DFT results

According to HSE06, the (110) surface plane of HNZr in F-43m (slab thickness = 8.8 Å) has a calculated minimum direct energy gap of 2.323 eV.
At the PBEsol level, Pd4SnY2 in R-3m shows an average volume per atom of 19.4 Å³ per atom.
At the PBEsol level, the (11-20) surface plane of CoFeNiPt in R3m (slab thickness = 6.5 Å) shows a mean density of states in a window of roughly ±0.2 eV centred on EF of 1.181 states/eV per atom, a DOS spin polarization near EF of -58.60 % and a maximum local spin moment of 2.981 Bohr magnetons.
At the MS-B86bl level, neutral La on the Al site (La_Al) in AlLa2Rh3 in R-3m (24-atom simulation cell) shows a mean density of states in a window of roughly ±0.4 eV centred on EF of 0.503 states/eV per atom.
According to HSE06+D3, a sheet of SnSSe in C2/c (3 layers) has an electron affinity (EA) of 5.00 eV.
At the v2-sregTM level, a neutral Fe-on-Co antisite in FeCo2PtNi4 in P4mm (32-atom cell) shows a mean density of states in a window of roughly ±0.4 eV centred on EF of 0.902 states/eV per atom, a DOS spin polarization near EF of -53.96 %, a total magnetization of the cell of 37.89 Bohr magnetons and a maximum local spin moment of 2.809 Bohr magnetons.
According to r2SCAN, ScW5 in C2/m has an average distance from W to its 12 nearest neighbors of 2.898 angstrom.
According to r²SCAN+D3(BJ)-ATM, P replacing Se (P_Se) (next to 2 Cd and 2 Zn) in ordered Cd0.375Zn0.625S0.625Se0.375 in Cm (site fraction 1/6) has a substitutional energy of 2.08 eV.
At the rVV10 level, InSe3Y in R3m shows an average volume per atom of 29.5 Å³ per atom.
According to PBEsol, vanadium replacing Ti in CoMoTi2 in Fm-3m (site fraction 1/16) has a mean density of states in a window of roughly ±0.4 eV centred on EF of 0.873 states/eV per atom.
According to r2SCAN, the (010) surface plane of CoSi2Y2 in C2/m (slab thickness = 4.1 Å) has an average distance from each atom to its closest neighbor of 2.495 angstrom, an extent of the slab's atomic coordinates along the surface normal of 2.428 angstrom and a shortest interatomic contact of 2.263 angstrom.
According to r2SCAN, the neutral S self-interstitial (S_i) in ordered Cd0.75Zn0.25S0.125Se0.875 in P3m1 (48-atom simulation cell) has a largest displacement of a host atom of 1.060 angstrom.